First-principles data

Pb2Hg2ZnTe5 (I-4m2)
functional: mTASK
conduction-band effective mass: 0.33 m₀

AgBiTe2 (R-3m, #166), input structure in space group R-3m
functional: r²SCAN+rVV10
remark: doubtful: so small a gap may close between the k-points
theoretical bandgap energy: 0.04 eV
lab value: AgBiTe2 (rocksalt (B1), Fm-3m): band gap = 0.3 eV

Co2Pd2Fe (I4mm, #107)
functional: hybrid DFT (HSE06)
total magnetic moment per atom: 1.54 μ_B/atom

D023 MnPd3 (I4/mmm), -1% biaxial strain in the (100) plane
functional: DFT (PBEsol)
density of states within about 0.2 eV of the Fermi energy: 0.934 states/eV per atom
spin polarisation of the electronic states near the Fermi level: 2.17 %
max. atomic spin moment m_s: 3.845 μB
strain energy E_s: 1.447 meV atom⁻¹
average in-plane normal stress (+ tensile, − compressive): -1.665 GPa
lab value: unstrained MnPd3 (long-period Cu3Au-type superlattice, I4/mmm): ordered moment = 4.1 μB (powder, for Mn, neutron diffraction)

Np (P4/nmm, #129), +3.6% (001) biaxial strain
functional: DFT (r2SCAN)
remark: without LO-TO splitting
highest-frequency Γ mode without LO–TO splitting: 122 cm⁻¹

Fe2Pt3Pd2 (C2/m), spins up-up-down
functional: AM05
max. atomic spin moment m_s: 2.894 μB
total energy with respect to the ferromagnetically initialised state: 158.6 meV per Fe atom

Bi2O2S (Pnnm), +1.5% biaxial strain in the (100) plane
functional: DFT (PBEsol)
mean atomic volume: 17.7 Å³/atom

Pb4Hg2Se5Te (P-3m1, #164)
functional: hybrid DFT (HSE06)
lowest Γ-point phonon frequency excluding acoustic modes (imaginary reported as negative): -43.47 cm⁻¹

Cs2CuSnTeSe3 (Cm, #8)
functional: optB88-vdW
density of states within about 0.2 eV of the Fermi energy: 0.841 states/eV per atom
max. atomic spin moment m_s: 0.000 μB

Co2CuPtNi2Si6 (Pm, #6)
functional: MACE-MPA-0 (machine-learned potential)
formation energy: -0.32 eV per atom

C6H4INO (P2_1, #4)
functional: rVV10
lowest Γ-point phonon frequency excluding acoustic modes (imaginary reported as negative): 35.24 cm⁻¹

RbScGaF7 (Amm2, #38), +1.2% uniaxial deformation along [001]
functional: hybrid DFT (HSE06)
mean atomic volume: 13.8 Å³/atom